Calculated properties

r2SCAN+rVV10 gives K2TeO3 (P21/c) a mass density of 3.74 g/cm^3 and a cohesive energy per atom of 3.83 eV/atom.

r2SCAN, of the electrons alone, at long wavelengths predicts that As2HfRb2 (Ibam, no. 72) has an optical birefringence of 0.810 and a refractive index n of 2.355.

HSE06 gives BiCFO3 (Pnma, no. 62) a static k value of 19.4.

a calculation of effective masses (r2SCAN on HSE06+D3's structure, without spin-orbit coupling) gives Si4CH3Br (P3) (remark: or more) a maximum directional electron effective mass of 50 m₀.

phonons alone in PBEsol, at 300 K predicts that Ga2Zr (Fd-3m, no. 227) has a 300 K mean free path of conduction electrons of 22.9 nm.

r2SCAN predicts that O5Rb4W (C2, no. 5) has a net magnetization of 0.00 μ_B/atom.

HSE06 predicts that ordered Na0.5Li0.5CuTe (P-4m2, no. 115) has a calculated Eg of 1.72 eV.

r2SCAN gives tetragonal perovskite O3PbTi an electron DOS mass of 3.27 m₀, a m*e along the lightest axis of 0.69 m₀, a CB to CB+1 separation ΔE at the CBM k-point of 1.01 eV, a hole density-of-states effective mass of 0.97 m₀, a mh* along the lightest direction of 0.46 m₀ and an effective hole mass mh* along the direction of largest mass of 1.08 m₀.